Q: What does r2SCAN molecular dynamics give for the recoil ejection of Cl from the surface of clean Cu(100) + 1.0 Cl/nm² (PKA: outermost Cl with 4 Cl–Cu bonds to the surface, E$_{PKA}$ = 3.771 eV, direction: outward normal, cell: 1.01 nm², temperature: 0 K, one trajectory) (remark: the fragment may still share charge with the slab where its flight was stopped)?
A: The rise of the Cl (at 13.21 fs) is 0.58 Å, the rise of the Cl (at 24.46 fs) is 1.03 Å, the rise of the Cl (at 40.16 fs) is 1.56 Å, the rise of the Cl (at 55.75 fs) is 2.00 Å and the rise of the Cl (at 77.96 fs) is 2.53 Å.

Task: estimate the r2SCAN molecular dynamics result for the recoil ejection of Cl from the surface of initially bare TiN(100), then modified (N replaced by 3 Cl: 1.4 per nm²) (single trajectory, topmost Cl bonded to 1 surface Ti atom and given 4.37 eV of kinetic energy along the outward normal, 0.71 nm² supercell, T = 0 K) (remark: the fragment may still share charge with the slab where its flight was stopped).
Answer: rise of the Cl (at 10.64 fs) 0.50 Å, rise of the Cl (at 23.6 fs) 1.03 Å, rise of the Cl (at 39.05 fs) 1.57 Å, rise of the Cl (at 55.89 fs) 2.06 Å and rise of the Cl (at 72.73 fs) 2.50 Å

Q: What does r2SCAN molecular dynamics give for the recoil ejection of Cl from the surface of clean Ru(0001) + 7.9 Cl/nm² (PKA: outermost Cl with 3 Cl–Ru bonds to the surface, E$_{PKA}$ = 3.513 eV, direction: outward normal, cell: 0.76 nm², temperature: 0 K, one trajectory)?
A: The rise of the Cl (at 13.79 fs) is 0.58 Å, the rise of the Cl (at 26.2 fs) is 1.02 Å, the rise of the Cl (at 44.26 fs) is 1.55 Å, the rise of the Cl (at 66.78 fs) is 2.07 Å and the rise of the Cl (at 88.73 fs) is 2.50 Å.

Q: What does r2SCAN molecular dynamics give for the recoil ejection of Cl from the surface of (111)-oriented Si slab terminated with one H per top atom and then given 5.2 Cl-for-H substitutions per nm² (single trajectory, topmost Cl bonded to 1 surface Si atom and given 4.949 eV of kinetic energy along the outward normal, 1.15 nm² supercell, T = 0 K)?
A: The rise of the Cl (at 10.27 fs) is 0.51 Å, the rise of the Cl (at 22.85 fs) is 1.03 Å, the rise of the Cl (at 38.25 fs) is 1.54 Å, the rise of the Cl (at 58.05 fs) is 2.03 Å and the rise of the Cl (at 84.45 fs) is 2.53 Å.

Task: estimate the r2SCAN molecular dynamics result for the recoil ejection of Cl from the surface of hydroxylated monoclinic HfO2(-111), with 2.3 terminal OH and 2.3 bridging OH per nm², then modified (OH replaced by Cl: 3.1 per nm²) (individual trajectory of chlorine recoiling perpendicularly outward from 0.28 Å below the slab's highest atom, initial kinetic energy 6.889 eV, 2 Cl–Hf bonds to the surface, 0 K, 1.31 nm² cell) (remark: the fragment may still share charge with the slab where its flight was stopped).
Answer: rise of the Cl (at 80.75 fs) 3.53 Å

Q: What does r2SCAN molecular dynamics give for the recoil ejection of Cl from the surface of α-cristobalite SiO$_{2}$(101) with 4.9 × 10¹⁴ Cl atoms/cm² (single trajectory, topmost Cl bonded to 1 surface Si atom and given 5.918 eV of kinetic energy along the outward normal, 1.63 nm² supercell, T = 0 K)?
A: The rise of the Cl (at 9.56 fs) is 0.52 Å, the rise of the Cl (at 21.3 fs) is 1.05 Å, the rise of the Cl (at 36.59 fs) is 1.57 Å, the rise of the Cl (at 54.59 fs) is 2.01 Å and the rise of the Cl (at 84.59 fs) is 2.54 Å.